[PBEsol] ordered Ga0.75Al0.25N (Pm, no. 6): mean N–neighbor distance (4 nearest neighbors) = 1.934 Å
[PBE] Nb4C3N2 (C2/m): mean N–neighbor distance (4 nearest neighbors) = 2.133 Å, mean C–neighbor distance (4 nearest neighbors) = 2.178 Å
[PBEsol] AlAs3Ga5N3 (Pm, no. 6): mean N–neighbor distance (4 nearest neighbors) = 2.044 Å
[PBE] In2GaAl3P3N3 (Cm): mean N–neighbor distance (4 nearest neighbors) = 2.045 Å, mean P–neighbor distance (4 nearest neighbors) = 2.436 Å